Within r²SCAN, NbW2Mo [Fm-3m] is found to have a mean Bader basin volume V_Bader of Nb of 13.8 Å^3, a mean Bader basin volume V_Bader of W of 17.8 Å^3 and a mean Bader basin volume V_Bader of Mo of 15.6 Å^3.
Within r²SCAN, BaCu2F8 [P-1] is found to have a mean Bader basin volume V_Bader of Ba of 24.7 Å^3, a mean Bader basin volume V_Bader of Cu of 7.2 Å^3 and a mean Bader basin volume V_Bader of F of 13.6 Å^3.
K4CuPu3O12 [I4/mmm] was studied in r²SCAN+U, where its mean Bader basin volume V_Bader of K equals 17.6 Å^3, its mean Bader basin volume V_Bader of Cu equals 10.7 Å^3, its mean Bader basin volume V_Bader of Pu equals 13.5 Å^3 and its mean Bader basin volume V_Bader of O equals 14.2 Å^3.
Al(SeH)Se [Pma2] was studied in r²SCAN+rVV10, where its mean Bader basin volume V_Bader of Al equals 6.3 Å^3, its mean Bader basin volume V_Bader of H equals 6.2 Å^3 and its mean Bader basin volume V_Bader of Se equals 36.9 Å^3.
Within r²SCAN, Ni8GeSi2 [Immm] is found to have a mean Bader basin volume V_Bader of Ni of 11.0 Å^3, a mean Bader basin volume V_Bader of Ge of 12.4 Å^3 and a mean Bader basin volume V_Bader of Si of 10.5 Å^3.
Within r²SCAN, BaAuGa11 [C2/m] is found to have a mean Bader basin volume V_Bader of Ba of 26.3 Å^3, a mean Bader basin volume V_Bader of Au of 22.9 Å^3 and a mean Bader basin volume V_Bader of Ga of 18.9 Å^3.
Within r²SCAN+rVV10, BaGdAgSeS2 [Cmcm] is found to have a mean Bader basin volume V_Bader of Ag of 19.3 Å^3, a mean Bader basin volume V_Bader of Ba of 26.7 Å^3, a mean Bader basin volume V_Bader of Gd of 16.8 Å^3, a mean Bader basin volume V_Bader of Se of 29.4 Å^3 and a mean Bader basin volume V_Bader of S of 30.5 Å^3.
Within r²SCAN+rVV10, C14H28N12O10 [P-1] is found to have a mean Bader basin volume V_Bader of C of 5.6 Å^3, a mean Bader basin volume V_Bader of H of 3.2 Å^3, a mean Bader basin volume V_Bader of O of 16.2 Å^3 and a mean Bader basin volume V_Bader of N of 14.9 Å^3.
Within r²SCAN, LaIrSi [P4/nmm] is found to have a mean Bader basin volume V_Bader of La of 26.8 Å^3, a mean Bader basin volume V_Bader of Ir of 20.6 Å^3 and a mean Bader basin volume V_Bader of Si of 18.9 Å^3.
Within r²SCAN, Na3Ca2AuO6 [C2/m] is found to have a mean Bader basin volume V_Bader of Na of 8.4 Å^3, a mean Bader basin volume V_Bader of Ca of 11.4 Å^3, a mean Bader basin volume V_Bader of Au of 12.7 Å^3 and a mean Bader basin volume V_Bader of O of 15.5 Å^3.
Within r²SCAN, SrRh6Sn6 [Immm] is found to have a mean Bader basin volume V_Bader of Sr of 16.8 Å^3, a mean Bader basin volume V_Bader of Rh of 18.3 Å^3 and a mean Bader basin volume V_Bader of Sn of 19.3 Å^3.
Within r²SCAN+rVV10, FrBiHgTe3 [Cmcm] is found to have a mean Bader basin volume V_Bader of Fr of 43.4 Å^3, a mean Bader basin volume V_Bader of Bi of 25.9 Å^3, a mean Bader basin volume V_Bader of Hg of 26.8 Å^3 and a mean Bader basin volume V_Bader of Te of 44.2 Å^3.